crystal	symmetry	case	functional	remark	result
lutetium scandium indium sulfide LuScIn4S8	C2/m	-3% biaxial strain in the (010) plane, other dimensions held	optB88-vdW	-	density of states within about 0.4 eV of the Fermi level 0.373 states/eV per atom
ordered TiS1.25Te0.75	P3m1	-1.2% uniaxial strain along [11-20]	r2SCAN+D3(BJ)	-	density of states within about 0.4 eV of the Fermi level 0.454 states/eV per atom; energy relative to the unstrained cell 0.913 meV/atom; uniaxial stress, positive in tension -1.132 GPa
MgRuO4	Pnc2	+1.6% biaxial strain in the (001) plane, other dimensions held	GGA-PBEsol	-	density of states within about 0.4 eV of the Fermi level 0.639 states/eV per atom; energy relative to the unstrained cell 5.468 meV/atom; mean in-plane stress, positive in tension 5.000 GPa
Ta2NbMo3	P4/mmm	-	GGA-PBEsol	-	density of states within about 0.4 eV of the Fermi level 0.704 states/eV per atom
PtNiCu2 intermetallic	Pmm2	-	HSE	-	density of states within about 0.4 eV of the Fermi level 0.290 states/eV per atom; spin polarisation near the Fermi level -18.80 %; largest spin moment on one atom 0.974 μB
titanium niobium molybdenum nitride Ti2NbMo3N6	R3	-	vdW-DF-cx	-	density of states within about 0.4 eV of the Fermi level 0.352 states/eV per atom
TaAu5	P2/m	-	GGA-PBEsol	-	density of states within about 0.4 eV of the Fermi level 0.647 states/eV per atom; highest zone-centre vibration of the computed cell 157.3 cm⁻¹
magnesium copper cadmium selenide MgCuCd2Se4	I-42m	-	HISS	-	density of states within about 0.4 eV of the Fermi level 0.392 states/eV per atom
δ1-MoN	-	-	r2SCAN+rVV10	-	density of states within about 0.4 eV of the Fermi level 0.538 states/eV per atom
molybdenum tin oxide MoSnO2	C2/m	-	LDA+SOC	-	density of states within about 0.4 eV of the Fermi level 0.523 states/eV per atom; largest spin moment on one atom 1.377 μB; largest orbital moment on one atom, in size 0.040 μB
Ir4Ni2AlIn5 intermetallic	I4/mmm	-	DFT-LDA	-	density of states within about 0.4 eV of the Fermi level 0.335 states/eV per atom
Ti4ZnCoN2	Amm2	-	DFT-LDA	-	density of states within about 0.4 eV of the Fermi level 0.667 states/eV per atom
Mg8Cu2AlZn intermetallic	P422	+0.5% uniaxial strain along [001]	HSE	-	density of states within about 0.4 eV of the Fermi level 0.315 states/eV per atom
La1 Pr1 Pt4 Sc2 Zn2	C222	-	PBEsol+SOC	-	density of states within about 0.4 eV of the Fermi level 1.161 states/eV per atom; largest spin moment on one atom 1.978 μB; largest orbital moment on one atom, in size 1.622 μB; energy of mixing from LaScPt2Zn and PrScPt2Zn in the I-4m2 structure -0.375 meV/atom
In3 N2 P1 Sc6	C2/m	-	r2SCAN+D3(BJ)	-	density of states within about 0.4 eV of the Fermi level 0.397 states/eV per atom; energy of mixing from Sc2InN and Sc2InP in the R-3m structure 31.48 meV/atom
MoSi2-type TaNi2	-	-	DFT-LDA	-	density of states within about 0.4 eV of the Fermi level 0.494 states/eV per atom
Cu2SiO4	I-42d	-	PBEsol+SOC	-	density of states within about 0.4 eV of the Fermi level 0.815 states/eV per atom; largest spin moment on one atom 0.390 μB; largest orbital moment on one atom, in size 0.075 μB
MnRu2Bi	Immm	-	GGA-PBEsol	-	density of states within about 0.4 eV of the Fermi level 0.650 states/eV per atom; spin polarisation near the Fermi level 83.99 %; largest spin moment on one atom 3.570 μB
Ta3Pd2	I4/mmm	-	r²SCAN	-	density of states within about 0.4 eV of the Fermi level 0.691 states/eV per atom
VNi3 intermetallic	Fmmm	-	HSE	-	density of states within about 0.4 eV of the Fermi level 0.403 states/eV per atom; highest zone-centre vibration of the computed cell 301.6 cm⁻¹
calcium cobalt silver germanide CaCoAgGe2	F222	-	HSE	-	density of states within about 0.4 eV of the Fermi level 0.285 states/eV per atom; spin polarisation near the Fermi level -4.36 %; largest spin moment on one atom 2.032 μB
C1 Mn6 N1 Zn2	Fm-3m	-	mBEEF	-	density of states within about 0.4 eV of the Fermi level 0.367 states/eV per atom; spin polarisation near the Fermi level -29.32 %; largest spin moment on one atom 3.565 μB; energy of mixing from Mn3ZnC and Mn3ZnN in the Pm-3m structure -3.626 meV/atom
Bi2 Lu3 O6 Sb1	C2/m	-	HSE	doubtful	density of states within about 0.4 eV of the Fermi level 0.162 states/eV per atom
LaTi2Ir2 intermetallic	Fmmm	-	vdW-DF-cx	-	density of states within about 0.4 eV of the Fermi level 0.905 states/eV per atom
O2 Sc6 Si1 Sn1	Fm-3m	-	HSE12s	-	density of states within about 0.4 eV of the Fermi level 0.793 states/eV per atom; highest zone-centre vibration of the computed cell 476.0 cm⁻¹; energy of mixing from Sc3SnO and Sc3SiO in the Pm-3m structure 13.14 meV/atom
Sb1 Te1 Y2	C2/m	-	GGA-PBEsol	-	density of states within about 0.4 eV of the Fermi level 0.394 states/eV per atom
V3Zn6Al2Ga intermetallic	C2/m	-2.25% biaxial strain in the (001) plane	GGA-PBEsol	-	density of states within about 0.4 eV of the Fermi level 0.380 states/eV per atom; energy relative to the unstrained cell 13.61 meV/atom; mean in-plane stress, positive in tension -7.588 GPa
Ga6 N1 P3 Sb2	Cm	-	HSE	-	density of states within about 0.4 eV of the Fermi level 0.037 states/eV per atom
ZrTi2Nb6 intermetallic	Fmmm	-	GGA-PBEsol	doubtful: it relaxed to a cell whose proportions differ from the given one's by over 8%	density of states within about 0.4 eV of the Fermi level 1.505 states/eV per atom; highest zone-centre vibration of the computed cell 192.1 cm⁻¹; energy of mixing from TiNb2 and ZrNb2 in the I4/mmm structure 13.54 meV/atom
C1 Sc3 Sn1	Pm-3m	-	WC	-	density of states within about 0.4 eV of the Fermi level 0.476 states/eV per atom
Se1 Sr9 Te2	C2/m	on the lattice of Ba9Te2Se	r2SCAN+SOC	-	density of states within about 0.4 eV of the Fermi level 0.900 states/eV per atom
As1 Ga6 N2 P2 Sb1	P1	-	GGA-PBEsol	-	density of states within about 0.4 eV of the Fermi level 0.077 states/eV per atom; shear modulus (Hill average) 51.14 GPa; Young's modulus (Hill average) 129.1 GPa; Poisson's ratio (Hill average) 0.262; Vickers hardness (empirical estimate) 7.722 GPa; longitudinal speed of sound in a polycrystal 5.445 km/s